Task: estimate the r2SCAN+D4 result for GeAsTe in R3m.
Answer: E_form 0.00 eV per atom